Calculated properties

a-SrTiO₃, reaction Sr-O + HF → Sr-F + H-O of one molecule with one Sr-O bond, at one 2.66 Å bond picked for a low transition state, with the attacked Sr bonded to 7 O, and the leaving O to 1 Ti and 3 Sr at angles of 81°, 107° and 136° to the bond, in the product
functional: r2SCAN+rVV10
remark: a learned potential made the glass; other bonds change too; the molecule falls apart with no barrier; the attacked bond doesn't fully break
net Bader charge of the strontium atom under attack: 1.60 e
Bader charge on the leaving O atom: -1.36 e
atoms-in-molecules (AIM) net charge of the molecule's fluorine: -0.85 e
partial charge (Bader) on the transferred H: 0.65 e